First-principles data

Compound, Space group, Theory, Remark, Result
strontium hafnium titanium oxide Sr2HfTiO6, P4/m, DFT-PBE, -, volume 13.1 Å^3/atom
Bi2RuFeO6, R3, DFT-HSE06, doubtful, maximum local spin moment 4.139 Bohr magnetons